Calculated properties

According to rev-vdW-DF2, HF on the clean WC(0001) surface, W-terminated (coverage 1.14 × 10¹⁴ cm⁻², molecular state) (remark: the same calculation in r2SCAN+rVV10 missed its lab check) has an adsorbate binding energy Eb (more negative = stronger binding) of -0.37 eV.
According to r²SCAN+rVV10, RuO4 on Si(100)-(2×1) with each dimer atom capped by a single Cl (coverage 0.85 × 10¹⁴ cm⁻², molecular state) (remark: not checked against measurements; at best metastable, as a reacted form is lower in r2SCAN+rVV10; a bond of the surface opens) has an adsorbate binding energy Eb (more negative = stronger binding) of -1.81 eV.
According to r²SCAN+rVV10, AlMe2(OiPr) adsorbed on bare Ir(111) (coverage 0.98 × 10¹⁴ cm⁻², molecular state) (remark: this method missed its lab check; partly dissociated, with a bond stretched by over 18%; counts from the monomer, though the vapour can be largely dimers) has an adsorbate binding energy Eb (more negative = stronger binding) of -2.92 eV.
According to rev-vdW-DF2, CO2* on mixed Ru/Si-terminated RuSi(110) (CsCl structure) (remark: this method missed its lab check) has an adsorption energy ΔE_ads (exothermic negative) of -0.16 eV and a formation energy relative to H2O(g), CH4(g) and H2(g) of 1.82 eV.
According to vdW-DF2, MeOH adsorbed on W(110), with half a layer of O in threefold hollows (2×1) (coverage 0.88 × 10¹⁴ cm⁻², molecular state) (remark: not checked against measurements) has an adsorbate binding energy Eb (more negative = stronger binding) of -0.69 eV.
According to RPA@PBEsol//r²SCAN+rVV10, tetrakis(dimethylamido)hafnium(IV) on the bare (0001) face of ruthenium (coverage 0.99 × 10¹⁴ cm⁻², molecular state) (remark: not checked against measurements) has an adsorbate binding energy Eb (more negative = stronger binding) of -3.07 eV.
At the optB88-vdW//rev-vdW-DF2 level, O2 on Cu(111) (remark: the same calculation in rev-vdW-DF2 missed its lab check) shows an adsorption energy ΔE_ads (exothermic negative) of -1.06 eV and a ΔE_form (ref. H2O(g) and H2(g)) of 3.71 eV.
According to rev-vdW-DF2//r²SCAN+rVV10, AlCl3 on clean Cu2O(111) (coverage 0.81 × 10¹⁴ cm⁻², molecular state) (remark: not checked against measurements; distant slab atoms move, so it may depend on the cell's size; counts from the monomer, though the vapour can be largely dimers; the surface is metastable, as it has a lower form) has an adsorbate binding energy Eb (more negative = stronger binding) of -3.10 eV.
At the optB88-vdW//rev-vdW-DF2 level, AlH2Cl on Mo(110) (remark: the same calculation in rev-vdW-DF2 missed its lab check; some starts fell apart, so it may be short-lived) shows an adsorption energy ΔE_ads (exothermic negative) of -3.01 eV and a ΔEf (vs. Al(s), HCl(g), H2(g)) of -3.40 eV.
According to optB88-vdW//rev-vdW-DF2, TiCl4 adsorbed on Si-terminated C49-TiSi2(021) (axes a < c < b) (remark: the same calculation in rev-vdW-DF2 missed its lab check) has an adsorption energy ΔE_ads (exothermic negative) of -0.56 eV and a ΔEf (vs. Ti(s), HCl(g), H2(g)) of -5.62 eV.
According to rev-vdW-DF2//r²SCAN+rVV10, NH3 on the (101) surface of α-cristobalite SiO2 carrying 4.9 NH2 groups per nm² (coverage 0.61 × 10¹⁴ cm⁻², molecular state) (remark: not checked against measurements; the surface is metastable, as it has a lower form) has an adsorbate binding energy Eb (more negative = stronger binding) of -0.38 eV.
At the r²SCAN+rVV10 level, pyrrole adsorbed on bare monoclinic WO3(001) (coverage 0.92 × 10¹⁴ cm⁻², molecular state) shows an adsorbate binding energy Eb (more negative = stronger binding) of -0.95 eV.
At the RPBE-D3//r²SCAN+rVV10 level, Ga(CH3)3/GaN(10-10) (clean surface) (coverage 1.01 × 10¹⁴ cm⁻², molecular state) (remark: not checked against measurements; at best metastable, as a reacted form is lower in r2SCAN+rVV10) shows an adsorbate binding energy Eb (more negative = stronger binding) of -1.31 eV.
At the r²SCAN+rVV10 level, phenol adsorbed on hydroxylated anatase TiO2(001), with 4.7 terminal OH per nm² (coverage 0.78 × 10¹⁴ cm⁻², molecular state) (remark: not checked against measurements; the real surface's reconstruction is left out) shows an adsorbate binding energy Eb (more negative = stronger binding) of -0.96 eV.
At the rev-vdW-DF2//r²SCAN+rVV10 level, acetylacetone (enol) adsorbed on bare α-Al2O3(0001) (coverage 0.73 × 10¹⁴ cm⁻², molecular state) (remark: at best metastable, as a reacted form is lower in r2SCAN+rVV10) shows an adsorbate binding energy Eb (more negative = stronger binding) of -1.85 eV.
At the r²SCAN+rVV10 level, NMe3 adsorbed on bare TiN(100) (coverage 0.86 × 10¹⁴ cm⁻², molecular state) (remark: this method missed its lab check) shows an adsorbate binding energy Eb (more negative = stronger binding) of -1.12 eV.
At the RPBE-D3//r²SCAN+rVV10 level, adsorbed CO on β-Si3N4(0001) with surface densities of 6.0 nm⁻² OH and 6.0 nm⁻² NH (coverage 0.67 × 10¹⁴ cm⁻², molecular state) (remark: not checked against measurements; the surface is metastable, as it has a lower form) shows an adsorbate binding energy Eb (more negative = stronger binding) of -0.17 eV.
According to r²SCAN+rVV10, SiH4 adsorbed on hydroxylated MgO(111), with 13.1 bridging OH per nm² (coverage 1.09 × 10¹⁴ cm⁻², molecular state) (remark: not checked against measurements) has an adsorbate binding energy Eb (more negative = stronger binding) of -0.19 eV.
According to rev-vdW-DF2, CpH* on Al3Sc(111) (Al/Sc termination) (remark: this method missed its lab check) has an adsorption energy ΔE_ads (exothermic negative) of -1.23 eV and a ΔE_form (ref. CH4(g) and H2(g)) of 4.77 eV.
At the HSE06-D3//r²SCAN+rVV10 level, N2H4 adsorbed on bare monoclinic HfO2(-111) (coverage 0.76 per nm², intact) shows an adsorbate binding energy Eb (more negative = stronger binding) of -1.97 eV.
At the RPBE//rev-vdW-DF2 level, an atomic F adsorbate on Si-terminated t-MoSi2(112) with 7.3 preadsorbed Si/nm² (surface cell area 1.24 nm²) (remark: the same calculation in rev-vdW-DF2 missed its lab check on clean surfaces; the surface itself rearranges; the layer rearranges into a lower form than its reference; the search may have missed a lower arrangement of the layer) shows an adsorption energy ΔE_ads (exothermic negative) of -4.97 eV and an adsorption energy difference from the bare surface (positive if weaker) of 0.25 eV.
At the optB88-vdW//rev-vdW-DF2 level, Ni(tmeda)Cl2 adsorbed on Ni-terminated δ-Ni2Si(100) (axes b < a < c) (tmeda: tetramethylethylenediamine) (remark: the same calculation in rev-vdW-DF2 missed its lab check) shows an adsorption energy ΔE_ads (exothermic negative) of -2.69 eV and a formation energy relative to Ni(s), CH4(g), NH3(g), HCl(g) and H2(g) of 2.18 eV.
According to RPBE-D3//r²SCAN+rVV10, SiH2I2 precursor or reactant on an unpassivated monoclinic ZrO2(-111) surface (coverage 0.75 × 10¹⁴ cm⁻², molecular state) (remark: not checked against measurements; partly dissociated, with a bond stretched by over 18%; at best metastable, as a reacted form is lower in r2SCAN+rVV10) has an adsorbate binding energy Eb (more negative = stronger binding) of -1.48 eV.
At the RPBE-D3//r²SCAN+rVV10 level, CO on clean AlN(10-10) (coverage 1.08 × 10¹⁴ cm⁻², molecular state) (remark: not checked against measurements) shows an adsorbate binding energy Eb (more negative = stronger binding) of -0.79 eV.